bare Co(0001) slab, recoil ejection of Co from the surface, E_recoil = 6.708 eV, directed along the outward normal, on the topmost Co (9 Co–Co bonds to the slab), A_cell = 0.63 nm², T = 0 K, single run
functional: r2SCAN molecular dynamics
Co kinetic energy perpendicular to the surface at 12.77 fs: 6.17 eV
Co kinetic energy perpendicular to the surface at 23 fs: 5.47 eV
Co kinetic energy perpendicular to the surface at 36.3 fs: 4.42 eV
Co kinetic energy perpendicular to the surface at 48.68 fs: 3.49 eV
Co kinetic energy perpendicular to the surface at 65.88 fs: 2.42 eV
Co kinetic energy perpendicular to the surface at 86.93 fs: 1.54 eV